Calculations on Ge–Si bond oxidation by aqueous H₂O₂/NH₃ in the Ge(OH)₃-SiH₃ cluster model of SiGe (+3 explicit H2O, [preassociated etchant] = 1 M, stepwise oxidation) with PBE0-D3(BJ)/SMD//B3LYP-D4 (remark: this method missed its lab check; ωB97M-V's barriers for Ge and SiGe are far above those from measured etch rates) yield a largest free energy barrier at 25 °C measured from the reactants or any preceding minimum of 42.8 kJ mol⁻¹ and a base-10 logarithm of the per-bond Eyring rate in s⁻¹ at 25 °C and a pre-associated etchant concentration of 1 mol L⁻¹ of 5.3.
With LDA + Kubo-Greenwood on PBEsol geometries, we obtain for random substitution of tungsten by tantalum in W (Im3̄m) (concentration of 12.0 per 100 host sites, no thermal vibrations, isotropic average) (remark: the extrapolation to zero broadening is over 20% unsure; spin-orbit coupling, which is left out, would probably raise it) a residual resistivity ρ_0 of 4.1 μΩ-cm and a residual resistivity per unit defect concentration of 0.34 μΩ cm per % of sites.
With DD-r2SCAN, we obtain for the point defect Os_Mg in periclase (MgO) (spin state with total moment 2 μB for defect charge +2 and 1 μB for defect charge +1) a (2+/+) charge transition level above the VBM of 3.53 eV and a (2+/+) charge transition level below the CBM of 5.09 eV.
With r2SCAN+rVV10, we obtain for the reaction O-SiH2(NHtBu)* + NH2 → O-SiH(NHtBu)* + NH3 (hydrogen abstraction by a radical; following O-H* + SiH2(NHtBu)2 → O-SiH2(NHtBu)* + tBuNH2; the grafted Si is bonded to one O of the surface) on α-cristobalite SiO2(101) with 4.9 single silanols per nm² (1.63 nm² cell) a zero-point energy correction to the activation barrier from the adsorbed state of -0.06 eV, a ΔZPE‡ relative to the separated reactants of 0.02 eV and a reaction zero-point energy change ΔZPE (infinitely separated reactants to infinitely separated products) of 0.15 eV.
With DFT (LDA), we obtain for Eu-substituted polar orthorhombic HfO₂ with Eu on 18.8% of cation sites and 4.69% of the O sites vacant to compensate it (relaxed lattice parameters and positions (zero stress), one Hf₂₆Eu₆O₆₁ SQS, no configurational averaging) (remark: not checked against measurements; the polar phase is strongly distorted; a more distorted form of the stress-free polar phase is lower) a ⟨ε_∞⟩ of 4.99.
Calculations on gaseous In(iPr)2 (name: diisopropylindium) with binary-encounter-Bethe (BEB) theory on G0W0 levels//ωB97X-D3(BJ) (remark: not checked against measurements) yield an electron-impact total ionization cross section (TICS) at 8 eV of 0.325 Å², an electron-impact total ionization cross section (TICS) at 10 eV of 1.12 Å², an electron-impact total ionization cross section (TICS) at 12 eV of 1.97 Å², an electron-impact total ionization cross section (TICS) at 15 eV of 4.55 Å², an electron-impact total ionization cross section (TICS) at 20 eV of 9.78 Å² and an electron-impact total ionization cross section (TICS) at 30 eV of 17.1 Å².
Calculations on a C atom (in C2H5; bonded to 2 H and C, and to Al of the surface) of reacted ZnEt2 (split into C2H5Zn (on F) and C2H5 (on Al)) on AlN(0001), with three F for every four top Al atoms (coverage 1.00 per nm²) with r2SCAN ΔSCF on r2SCAN+rVV10 geometries (remark: its lab check passed, but had no case like this; the slab has an unscreened polarization field; the slab's own field lowers the top's lines by roughly 0.55 eV against the substrate's; other products may be lower) yield a binding energy E_b of the carbon 1s level with respect to the vacuum level of the surface without adsorbates (calibrated to one measured line) of 288.92 eV.
Calculations on Mg dissolved in SiTi (Pnma) (Δμ_i ≤ 0 and vacancy E_f ≥ 0 as the only bounds on the rich limits, no limits from other compounds) with PBEsol on r2SCAN geometries (remark: not checked against measurements) yield an equilibrium activation energy for diffusion by the interstitial mechanism, relative to its most stable site (Ti-rich limit) of 6.06 eV and an equilibrium activation energy for diffusion by the interstitial mechanism, relative to its most stable site (Si-rich limit) of 6.46 eV.